DFT results

Crystal & Symmetry & System & Functional & Remark & Result \\
\hline
CsVSe2 & C2/c & (001) surface, 5.3 Å film & PBEsol+DMFT & - & maximum dynamically screened moment of a d shell in the paramagnetic state 2.088 μB; largest instantaneous d-shell moment m$_{inst}$ 2.505 μB \\
AsNi$_5$Te$_2$ & - & two-dimensional (2D) nanosheet & PBEsol+DMFT & - & maximum dynamically screened moment of a d shell in the paramagnetic state 0.105 μB; largest instantaneous d-shell moment m$_{inst}$ 0.995 μB \\
orthorhombic intermetallic Co$_2$Pt$_6$Ni & Fmmm & neutral platinum vacancy defect (VPt) (next to 3 Co, 1 Ni and 8 Pt), calculated in a cell of 27 atoms & PBEsol+DMFT & - & maximum dynamically screened moment of a d shell in the paramagnetic state 1.702 μB; largest instantaneous d-shell moment m$_{inst}$ 1.972 μB \\
tetragonal intermetallic TiMnCu$_4$Ga$_2$ & P4/mmm & - & PBEsol+DMFT & - & maximum dynamically screened moment of a d shell in the paramagnetic state 3.503 μB; largest instantaneous d-shell moment m$_{inst}$ 3.642 μB \\
hexagonal niobium vanadium nitride Nb$_4$VN$_5$ & P$\bar{6}$m2 & neutral vanadium vacancy defect (Va$_\text{V}$), calculated in a cell of 40 atoms & PBEsol+DMFT & - & maximum dynamically screened moment of a d shell in the paramagnetic state 0.544 μB; largest instantaneous d-shell moment m$_{inst}$ 1.766 μB \\
triclinic intermetallic CoNi$_4$Cu$_3$ & P1 & - & PBEsol+DMFT & - & maximum dynamically screened moment of a d shell in the paramagnetic state 1.149 μB; largest instantaneous d-shell moment m$_{inst}$ 1.685 μB; quasiparticle mass enhancement factor m*/m$_b$ 2.427 \\
rhombohedral manganese tin sulfide Mn$_3$Sn$_2$S$_2$ & R$\bar{3}$m & neutral manganese vacancy defect (VMn), calculated in a cell of 28 atoms & PBEsol+DMFT & - & maximum dynamically screened moment of a d shell in the paramagnetic state 2.804 μB; largest instantaneous d-shell moment m$_{inst}$ 3.156 μB \\
TaVN & P3m1 & (11-20) surface, 6.0 Å film & PBEsol+DMFT & - & maximum dynamically screened moment of a d shell in the paramagnetic state 0.650 μB; largest instantaneous d-shell moment m$_{inst}$ 1.934 μB; quasiparticle mass enhancement factor m*/m$_b$ 1.418 \\
tetragonal yttrium iron germanide YFe$_4$Ge$_2$ (100) surface & P4$_2$/mnm & slab thickness = 10.7 Å & PBEsol+DMFT & - & maximum dynamically screened moment of a d shell in the paramagnetic state 1.942 μB; largest instantaneous d-shell moment m$_{inst}$ 2.420 μB \\
chalcopyrite-type zinc tin phosphide & - & zinc-site cobalt (CoZn), 25% Co-doped & PBEsol+DMFT & - & maximum dynamically screened moment of a d shell in the paramagnetic state 2.585 μB; largest instantaneous d-shell moment m$_{inst}$ 2.697 μB \\
RhZnSn & F-43m & - & PBEsol+DMFT & - & maximum dynamically screened moment of a d shell in the paramagnetic state 0.044 μB; largest instantaneous d-shell moment m$_{inst}$ 1.070 μB \\
triclinic FeLa$_2$MgSSe$_5$ & P1 & - & PBEsol+DMFT & - & maximum dynamically screened moment of a d shell in the paramagnetic state 1.410 μB; largest instantaneous d-shell moment m$_{inst}$ 1.957 μB; quasiparticle mass enhancement factor m*/m$_b$ 2.775 \\
trigonal intermetallic Fe$_6$Co$_5$Pt & P$\bar{3}$m1 & - & PBEsol+DMFT & - & maximum dynamically screened moment of a d shell in the paramagnetic state 2.542 μB; largest instantaneous d-shell moment m$_{inst}$ 2.761 μB \\
monoclinic titanium manganese telluride Ti$_2$Mn$_3$Te$_4$ & Cm & - & PBEsol+DMFT & - & maximum dynamically screened moment of a d shell in the paramagnetic state 2.981 μB; largest instantaneous d-shell moment m$_{inst}$ 3.279 μB \\
rhombohedral chromium platinum nitride Cr$_3$PtN & R$\bar{3}$m & - & PBEsol+DMFT & not the ground state & maximum dynamically screened moment of a d shell in the paramagnetic state 0.905 μB; largest instantaneous d-shell moment m$_{inst}$ 2.245 μB \\
rhombohedral bismuth ferrite & - & - & PBEsol+DMFT & - & maximum dynamically screened moment of a d shell in the paramagnetic state 4.674 μB; largest instantaneous d-shell moment m$_{inst}$ 4.703 μB \\
trigonal iron cobalt germanide Fe$_2$Co$_3$Ge (10$\bar{1}$0) surface & P$\bar{3}$m1 & slab thickness = 10.3 Å & PBEsol+DMFT & - & maximum dynamically screened moment of a d shell in the paramagnetic state 2.654 μB; largest instantaneous d-shell moment m$_{inst}$ 2.814 μB \\
Ba2LaRuO6 & R-3 & - & PBEsol+DMFT & - & maximum dynamically screened moment of a d shell in the paramagnetic state 2.411 μB; largest instantaneous d-shell moment m$_{inst}$ 2.720 μB \\
hexagonal intermetallic Mg$_3$Ir$_2$RhIn$_3$ & P$\bar{6}$2m & - & PBEsol+DMFT & - & maximum dynamically screened moment of a d shell in the paramagnetic state 0.032 μB; largest instantaneous d-shell moment m$_{inst}$ 1.079 μB \\
Rh4Ni & R-3m & - & PBEsol+DMFT & - & maximum dynamically screened moment of a d shell in the paramagnetic state 0.285 μB; largest instantaneous d-shell moment m$_{inst}$ 1.313 μB; quasiparticle mass enhancement factor m*/m$_b$ 1.431 \\
TiW4CN4 & Amm2 & neutral C vacancy, 50-atom cell & PBEsol+DMFT & - & maximum dynamically screened moment of a d shell in the paramagnetic state 0.051 μB; largest instantaneous d-shell moment m$_{inst}$ 1.454 μB \\
rhombohedral palladium thallium sulfide Pd$_3$Tl$_2$S$_2$ & R$\bar{3}$m & - & PBEsol+DMFT & - & maximum dynamically screened moment of a d shell in the paramagnetic state 0.053 μB; largest instantaneous d-shell moment m$_{inst}$ 0.802 μB; quasiparticle mass enhancement factor m*/m$_b$ 1.053 \\
orthorhombic intermetallic Mg$_2$RuIn & Cmcm & - & PBEsol+DMFT & - & maximum dynamically screened moment of a d shell in the paramagnetic state 0.072 μB; largest instantaneous d-shell moment m$_{inst}$ 1.341 μB; quasiparticle mass enhancement factor m*/m$_b$ 1.132 \\
tetragonal intermetallic ZrMnGa$_5$ & P4/mmm & neutral zirconium antisite on the gallium site (ZrGa) (11-fold site), calculated in a cell of 28 atoms & PBEsol+DMFT & - & maximum dynamically screened moment of a d shell in the paramagnetic state 1.929 μB; largest instantaneous d-shell moment m$_{inst}$ 2.567 μB \\
trigonal intermetallic NiCu$_2$ & P$\bar{3}$m1 & - & PBEsol+DMFT & - & maximum dynamically screened moment of a d shell in the paramagnetic state 0.197 μB; largest instantaneous d-shell moment m$_{inst}$ 1.000 μB; quasiparticle mass enhancement factor m*/m$_b$ 1.727 \\
Pd2NiTe2 & Ibam & - & PBEsol+DMFT & - & maximum dynamically screened moment of a d shell in the paramagnetic state 0.071 μB; largest instantaneous d-shell moment m$_{inst}$ 0.981 μB; quasiparticle mass enhancement factor m*/m$_b$ 1.161 \\
rhombohedral intermetallic Ir$_2$CoAl$_4$ & R$\bar{3}$m & - & PBEsol+DMFT & - & maximum dynamically screened moment of a d shell in the paramagnetic state 0.243 μB; largest instantaneous d-shell moment m$_{inst}$ 1.364 μB \\
tetragonal praseodymium iron silicide PrFeSi (100) surface & P4/nmm & slab thickness = 4.0 Å & PBEsol+DMFT & - & maximum dynamically screened moment of a d shell in the paramagnetic state 0.569 μB; largest instantaneous d-shell moment m$_{inst}$ 1.735 μB; quasiparticle mass enhancement factor m*/m$_b$ 1.551 \\
tetragonal intermetallic MnFe$_3$ & I4/mmm & - & PBEsol+DMFT & - & maximum dynamically screened moment of a d shell in the paramagnetic state 0.860 μB; largest instantaneous d-shell moment m$_{inst}$ 2.230 μB; quasiparticle mass enhancement factor m*/m$_b$ 1.968 \\
NbSn & Cmcm & (001) surface, 11.1 Å film & PBEsol+DMFT & - & maximum dynamically screened moment of a d shell in the paramagnetic state 0.239 μB; largest instantaneous d-shell moment m$_{inst}$ 1.820 μB; quasiparticle mass enhancement factor m*/m$_b$ 1.173 \\
orthorhombic intermetallic Fe$_5$AgPt$_3$Ni & Pmm2 & - & PBEsol+DMFT & - & maximum dynamically screened moment of a d shell in the paramagnetic state 2.567 μB; largest instantaneous d-shell moment m$_{inst}$ 2.780 μB \\
clinopyroxene CoGe$_2$O$_6$Sr (001) surface & - & slab thickness = 5.3 Å & PBEsol+DMFT & - & maximum dynamically screened moment of a d shell in the paramagnetic state 2.917 μB; largest instantaneous d-shell moment m$_{inst}$ 2.934 μB \\